{"compound": "HfO2:(Sr,Ta) in the polar Pca2₁ phase, on 6.25% and 12.5% of cation sites respectively", "system": "cell relaxed to zero stress, single Hf26Ta4Sr2O64 SQS, lowest-energy polarization inversion path found with no imposed uniformity, 32 f.u.", "method": "r2SCAN+rVV10", "remark": "not checked against measurements; the saddle is unconfirmed", "polarisation switching barrier [meV per formula unit]": 35.1}
{"compound": "a Si vacancy with added 2 H near the interface of HfO2 on Si(001)", "system": "3.1 Å into the Si from interface 1, the upper (001) face of Si against HfO2", "method": "HSE06", "remark": "one site in one model; includes a wider rearrangement of the stack; the carrier is trapped on other atoms nearby; not checked against measurements", "binding energy of 2 H relative to free atoms (positive = bound), in charge state +1 before and after [eV]": 4.86}
{"compound": "Mo(110)-(2×1) with 0.5 ML of O in threefold hollow sites", "system": "C atom (in C3H8N; bonded to 3 H and C) of reacted Zr(NEtMe)4 (split into C9H24N3Zr (on Mo and O) and C3H8N (on Mo)), at a coverage of 0.55/nm²", "method": "r2SCAN ΔSCF on r2SCAN+rVV10 geometries", "remark": "its lab check passed, but had no case like this; other products may be lower", "binding energy of the C 1s photoemission line (zero at the Fermi level, calibrated using one measured line) [eV]": 284.68}
{"compound": "α-AlF3", "space_group": "R-3c", "system": "Pb_Al center", "method": "r²SCAN", "lead Bader net charge at a total defect charge of +1 [e]": 2.63, "lead Bader net charge at a total defect charge of 0 [e]": 2.11, "lead Bader net charge at a total defect charge of -1 [e]": 1.65}